## gaseous Zr(MeCp)2Me, name: methylbis(methylcyclopentadienyl)zirconium
r2SCAN-D4//ωB97X-D3(BJ) results
remark: not checked against measurements; a ground state's spin is unsure
adiabatic electron affinity (AEA): 0.21 eV
vertical detachment energy of the anion: 0.26 eV

## gaseous Co(MeCp)(CO), name: carbonyl(methylcyclopentadienyl)cobalt
B2GP-PLYP-D3(BJ)//ωB97X-D3(BJ) results
remark: not checked against measurements; spin-contaminated
adiabatic electron affinity (AEA): 0.36 eV

## gaseous SnH2Me2, name: dihydridodimethyltin
r2SCAN-D4//ωB97X-D3(BJ) results
remark: not checked against measurements; the ion is at best metastable
adiabatic electron affinity (AEA): -0.52 eV
vertical detachment energy of the anion: 0.72 eV

## gaseous Mo(tBu)F4, name: (tert-butyl)tetrafluoromolybdenum
ωB97M-V//ωB97X-D3(BJ) results
remark: not checked against measurements
adiabatic electron affinity (AEA): 2.79 eV

## gaseous SnMe2(O2CH), name: (formato)dimethyltin
ωB97M-V//ωB97X-D3(BJ) results
remark: not checked against measurements
adiabatic electron affinity (AEA): 2.30 eV

## gaseous CrO, name: chromium monoxide
ωB97M-V//ωB97X-D3(BJ) results
remark: not checked against measurements; a ground state's spin is unsure
adiabatic electron affinity (AEA): 1.17 eV
vertical detachment energy of the anion: 1.24 eV

## gaseous Zr(NMe2)4, name: tetrakis(dimethylamido)zirconium (TDMAZ)
ωB97M-V//ωB97X-D3(BJ) results
remark: not checked against measurements; the ion is at best metastable
adiabatic electron affinity (AEA): -0.39 eV
vertical detachment energy of the anion: 0.23 eV

## gaseous CF3CH2OH, name: 2,2,2-trifluoroethanol
r2SCAN-D4//ωB97X-D3(BJ) results
remark: not checked against measurements; the ion is at best metastable
adiabatic electron affinity for forming the anion as weakly bound fragments: -0.04 eV
vertical photodetachment energy of the anion (loosely associated fragments): 3.93 eV

## gaseous RhO, name: rhodium monoxide
ωB97M-V//ωB97X-D3(BJ) results
remark: not checked against measurements; unsure, as CCSD(T) disagrees; may be wrong, to judge by measurements
adiabatic electron affinity (AEA): 1.20 eV

## gaseous Mg(OAc)2, name: bis(acetato)magnesium
r2SCAN-D4//ωB97X-D3(BJ) results
remark: not checked against measurements; the ion is at best metastable
adiabatic electron affinity (AEA): 0.01 eV
vertical detachment energy of the anion: 0.87 eV

## gaseous GaMe2(NMe2), name: (dimethylamido)dimethylgallium
B2GP-PLYP-D3(BJ)//ωB97X-D3(BJ) results
remark: not checked against measurements; the ion is at best metastable
adiabatic electron affinity (AEA): -0.25 eV
vertical detachment energy of the anion: 0.56 eV

## gaseous SnH2(SMe), name: dihydrido(methanethiolato)tin
ωB97M-V//ωB97X-D3(BJ) results
remark: not checked against measurements
adiabatic electron affinity (AEA): 2.25 eV

## gaseous CH2SiMe3, name: trimethylsilylmethyl radical
ωB97M-V//ωB97X-D3(BJ) results
adiabatic electron affinity (AEA): 0.87 eV

## gaseous HBr, name: hydrogen bromide
r2SCAN-D4//ωB97X-D3(BJ) results
remark: not checked against measurements; the ion is at best metastable
adiabatic electron affinity for forming the anion as weakly bound fragments: 0.00 eV
vertical photodetachment energy of the anion (loosely associated fragments): 2.49 eV

## gaseous PH2(OSiMe3), name: (trimethylsiloxy)phosphine
r2SCAN-D4//ωB97X-D3(BJ) results
remark: not checked against measurements; the ion is at best metastable
adiabatic electron affinity (AEA): -0.30 eV
vertical detachment energy of the anion: 2.04 eV

## gaseous GeF3(thf), name: trifluoro(tetrahydrofuran)germanium
ωB97M-V//ωB97X-D3(BJ) results
remark: not checked against measurements
adiabatic electron affinity for forming the anion as weakly bound fragments: 3.65 eV